Scandium replacing iridium (Sc_Ir) in B2 IrAl (1/16 substitution) was studied in hybrid DFT (HSE06), where its density of states N(E) averaged over approximately E_F ± 0.4 eV equals 0.288 states/eV per atom. Within rMS-RPBEl, BeHg₄Se₅ in No. 82 is found to have an enthalpy of formation of -0.26 eV atom⁻¹.